Computed values

Within PBE0-D3(BJ)//ωB97X-D3(BJ), the gas-phase DI channel e⁻ + S$_{2}$F$_{2}$ → 2e⁻ + SSF⁺ + F (parent molecule: disulfur difluoride) (remark: not checked against measurements) is found to have a 0 K thermochemical threshold energy of 12.46 eV.
Within r2SCAN-D4//ωB97X-D3(BJ), the gas-phase ion-pair formation e⁻ + Si(CH2tBu)Cl3 → SiCl3⁻ + CH2tBu⁺ (rearranged) + e⁻ (remark: not checked against measurements) is found to have a 0 K thermochemical threshold energy of 7.27 eV.
the electron-attachment-induced cleavage of vapor-phase SbHCl$_{2}$ into neutral SbHCl and the atomic chlorine anion was studied in PBE0-D3(BJ)//ωB97X-D3(BJ) (remark: not checked against measurements), where its 0 K thermochemical threshold energy equals -0.23 eV.
Within ωB97M-V//ωB97X-D3(BJ), the gas-phase dissociative ionization e⁻ + Ta(NEtMe) → Ta + NEtMe⁺ (rearranged) + 2 e⁻ (remark: not checked against measurements; an atom's spin-orbit lowering may be too small) is found to have a 0 K thermochemical threshold energy of 8.56 eV.